Within ωB97X-D3(BJ), the gas-phase protolysis MoO2(acac)2 + HN(CH3)2 → MoO2(N(CH3)2)(acac) + Hacac (Hacac: acetylacetone (enol), acac: acetylacetonate) is found to have an entropy change from separated reactants to the transition state on the singlet potential energy surface at 298 K and 1 bar of -186.7 J/(mol K) and a vibrational zero-point component of Δ‡H on the singlet PES referenced to the separated reactants of 0.2 kJ mol⁻¹.
atomic I adsorbed on Al-terminated D023-ZrAl3(110) was studied in detailed balance with unit sticking on optB88-vdW//rev-vdW-DF2 (remark: the same calculation in rev-vdW-DF2 missed its lab check on binding energies), where its log10 of the rate constant for desorption in s⁻¹ at 200 °C equals -18.7, its log10 of the rate constant for desorption in s⁻¹ at 300 °C equals -13.0 and its log10 of the rate constant for desorption in s⁻¹ at 400 °C equals -9.0.
Within optB88-vdW//rev-vdW-DF2, the decomposition of surface-bound N2H4 to surface-bound NH2NH and H on Mo(110) with 6.2 coadsorbed I atoms per nm² (surface cell area 1.12 nm²) (remark: the same calculation in rev-vdW-DF2 missed its lab check on clean surfaces' barriers; any barrier to entering the layer is left out) is found to have a transition-state level on the energy profile, with the gas-phase reactant as zero of -0.31 eV.
Within r2SCAN, B6 Nb5 [Cmmm, orthorhombic] (axes labelled so that a is shorter than b) (remark: not checked against measurements) is found to have a ballistic-limit conductance per cross-sectional area, current crossing the (001) plane of 0.567 ×10¹⁵ S/m², a ballistic-limit conductance per cross-sectional area, current crossing the (100) plane of 0.626 ×10¹⁵ S/m², a ballistic-limit conductance per cross-sectional area, current crossing the (010) plane of 0.583 ×10¹⁵ S/m², a ballistic-limit conductance per cross-sectional area, current crossing the (110) plane of 0.627 ×10¹⁵ S/m², a ballistic-limit conductance per cross-sectional area, current crossing the (101) plane of 0.584 ×10¹⁵ S/m² and a ballistic-limit conductance per cross-sectional area, current crossing the (011) plane of 0.567 ×10¹⁵ S/m².
A Si atom (bonded to 4 F, and to O of the surface) of intact adsorbed SiF4 on surface-hydroxylated anatase TiO2(001) (4.7 OH_t/nm²) (adsorbed at an areal density of 0.78/nm²) was studied in r2SCAN ΔSCF on r2SCAN+rVV10 geometries (remark: its lab check passed, but had no case like this; the real surface's full reconstruction is left out), where its EB(Si 2p3/2) (adsorbate-free surface E_vac = 0, calibrated to one experimental line) equals 109.36 eV.
Within ωB97M-V//ωB97X-D3(BJ), the gas-phase dissociative electron attachment e⁻ + Sc(NH2)(NEtMe)2 → Sc(NEtMe)2 + NH2⁻ (remark: not checked against measurements) is found to have a thermochemical threshold at 0 K of 3.71 eV.
An O atom (bonded to 1 In and 2 Ga; 2.91 Å from the defect) at an O vacancy (charge +2; the missing O was bonded to 1 In and 2 Ga; nearest metals Ga at 1.9 Å, Ga at 2.3 Å, In at 2.5 Å, In at 3.0 Å and Ga at 3.2 Å) in amorphous 2:3:1 indium-gallium-zinc oxide was studied in LAK on r2SCAN geometries (remark: such values missed their lab check; a learned potential made the glass), where its ¹⁷O NMR quadrupolar coupling parameter C_Q equals 4.65 MHz.
Within rev-vdW-DF2//r2SCAN+rVV10, the reaction As4(g) → As4* (adsorption of a growth species) on clean GaAs(001)-c(4×4)α (1.28 nm² cell) (remark: not checked against measurements) is found to have an adsorption energy (negative values indicate binding) of -0.95 eV.
the reaction HfCl4(g) + 3 SiH3CH3(g) → HfSi(s) + 2 SiCl2(g) + 3 H2(g) + 3 CH4(g), per HfCl4 consumed was studied in rev-vdW-DF2 (remark: this method missed its lab check, putting depositions too far uphill), where its ZPE-uncorrected reaction energy (electronic energies only) equals 2.60 eV, its Gibbs free energy change at 200 °C for gaseous reactants and products each at 1 bar equals 0.38 eV, its Gibbs free energy change at 300 °C for gaseous reactants and products each at 1 bar equals -0.07 eV and its Gibbs free energy change at 400 °C for gaseous reactants and products each at 1 bar equals -0.52 eV.
Al3 Ir1 [P6_3/mmc, hexagonal] (Na3As prototype, fully relaxed shear in the (0001)[-12-10] slip system) was studied in PBEsol (remark: past the first instability in r2SCAN), where its Cauchy shear stress at 21% shear strain equals 8.74 GPa, its Cauchy shear stress at 24.5% shear strain equals 9.15 GPa, its Cauchy shear stress at 28% shear strain equals 9.59 GPa, its Cauchy shear stress at 31.5% shear strain equals 9.49 GPa and its Cauchy shear stress at 35% shear strain equals 8.76 GPa.
Within PBEsol on HSE06 geometries, an N vacancy (charge +3; 6.2 Å into the GaN from the interface at the N face (000-1) of GaN; nearest its centre are Ga at 2.4 Å, Ga at 2.4 Å and Ga at 2.4 Å) in a stack of pseudomorphic Al0.25Ga0.75N/GaN(0001) (remark: atoms' shifts narrowly missed their lab check; one small model of the interface; the alloy is an ordered stand-in) is found to have a defect-induced initial-state Ga 2p binding-energy shift averaged over 3 atoms 2.4 Å from the defect center of 1.95 eV, a defect-induced initial-state ΔEB(Ga 2p) for one atom at a distance of 2.5 Å from the defect center of 1.76 eV, a mean initial-state N 1s core-level shift (CLS) in binding energy due to the defect for 3 atoms at 3.2 Å from its centre (lower in value of 2 inequivalent sets there) of 1.18 eV, a defect-induced N 1s XPS binding energy shift in the initial-state approximation, averaged over the 9 atoms forming the higher-valued of 2 sets located 3.2 Å from the center of the defect of 1.28 eV and a defect-induced initial-state ΔEB(Ga 2p) for one atom at a distance of 3.2 Å from the defect center of 1.20 eV.
Within r2SCAN+rVV10, the band of the Hf-Cl stretch of Cl bonded to Hf (one mode per cell) at the reacting site after the step HfCl4 → HfCl3* + Cl* on p(2×2)-O on Ru(0001) at a quarter monolayer in hcp hollows (cell area 1.0 nm²) (remark: the product may have lower forms) is found to have a mean length of the bonds involved in the stretch of 2.349 Å and a bond-projected interatomic force constant in Cartesian coordinates of 12.6 eV/Å².